splitting of CCHC(C)CHCCHC* into co-products CCHC(C)CHC* and CHC* on the (10-11) face of ruthenium was studied in rev-vdW-DF2, where its C-C distance in the transition state (breaking bond) equals 1.93 Å, its magnitude of the transition state's imaginary frequency (rigid slab) equals 275 cm-1, its net Bader charge on the adsorbate in the transition state equals -2.11 e and its zero-point correction to the forward barrier equals -0.08 eV.
Within rev-vdW-DF2, the dissociation step *CCHCHCC → *CHCHC + *C2 on the (111) facet of Al<sub>3</sub>Sc terminated by both Al and Sc (remark: the surface itself rearranges) is found to have a C-C distance in the transition state (breaking bond) of 1.93 Å, a magnitude of the transition state's imaginary frequency (rigid slab) of 246 cm-1, a net Bader charge on the adsorbate in the transition state of -4.91 e and a zero-point correction to the forward barrier of -0.07 eV.
Within rev-vdW-DF2, CCCC(ads) → 2 C2(ads) on Mo(110) is found to have a C-C distance in the transition state (breaking bond) of 1.91 Å, a magnitude of the transition state's imaginary frequency (rigid slab) of 380 cm-1, a net Bader charge on the adsorbate in the transition state of -2.50 e and a zero-point correction to the forward barrier of -0.04 eV.
Within rev-vdW-DF2, C<sub>2</sub>H<sub>2</sub>(ads) → 2 CH(ads) on Ir(111) is found to have a C-C distance in the transition state (breaking bond) of 2.33 Å, a magnitude of the transition state's imaginary frequency (rigid slab) of 195 cm-1, a net Bader charge on the adsorbate in the transition state of -0.50 e and a zero-point correction to the forward barrier of -0.06 eV.
the reaction CCHCHCCHC* → CCHCHC* + CHC* on Rh(111) precovered with 6.0 O per nm² (1.01 nm² cell) was studied in rev-vdW-DF2, where its C-C distance in the transition state (breaking bond) equals 2.07 Å, its magnitude of the transition state's imaginary frequency (rigid slab) equals 390 cm-1, its net Bader charge on the adsorbate in the transition state equals -0.64 e and its zero-point correction to the forward barrier equals -0.11 eV.
the reaction CHCC* → CH* + C2* on Si-terminated CoSi2(111) was studied in rev-vdW-DF2, where its C-C distance in the transition state (breaking bond) equals 2.19 Å, its magnitude of the transition state's imaginary frequency (rigid slab) equals 308 cm-1, its net Bader charge on the adsorbate in the transition state equals -2.50 e and its zero-point correction to the forward barrier equals -0.07 eV.
the reaction chain-C6* → CCCC* + C2* on Si-terminated tetragonal MoSi2(112) (chain-C6: a chain of bare carbon atoms) was studied in rev-vdW-DF2, where its C-C distance in the transition state (breaking bond) equals 2.35 Å, its magnitude of the transition state's imaginary frequency (rigid slab) equals 364 cm-1, its net Bader charge on the adsorbate in the transition state equals -5.42 e and its zero-point correction to the forward barrier equals -0.10 eV.
Within rev-vdW-DF2, the reaction CHCHCHCHCH* → CHCHCH* + C2H2* on Al/Rh-terminated RhAl(110) is found to have a C-C distance in the transition state (breaking bond) of 1.92 Å, a magnitude of the transition state's imaginary frequency (rigid slab) of 394 cm-1, a net Bader charge on the adsorbate in the transition state of -2.04 e and a zero-point correction to the forward barrier of -0.08 eV.